Computed values

Li₃MoP₂O₈ (C2/m) / r2SCAN+U / mean atoms-in-molecules (AIM) charge on Li 0.91 e / mean atoms-in-molecules (AIM) charge on Mo 2.07 e / mean atoms-in-molecules (AIM) charge on P 3.87 e / mean atoms-in-molecules (AIM) charge on O -1.57 e